DFT results

Hf3Ti2SiC6 [P31m] | LDA | formation enthalpy: -0.36 eV atom⁻¹
CsSc3Au2Te6 [C2/m] | LDA | formation enthalpy: -0.96 eV atom⁻¹
alpha-NaHg | PBE | formation enthalpy: -0.26 eV atom⁻¹; vs expt.: formation enthalpy -43 kJ/mol (298 K)
Ga2Al2Se3S3 [Cm] | r²SCAN (remark: doubtful: it includes the strain energy of another functional's geometry) | formation enthalpy: -0.84 eV atom⁻¹